When Si solute at the Σ5(210)[001] STGB in fcc Cu (one solute per 0.86 nm² of boundary area) is calculated with RPBE (remark: the same calculation in r2SCAN missed its lab check), the ΔE_seg for the most stable segregation site, bulk Cu substitutional reference (negative = attractive) is -0.35 eV.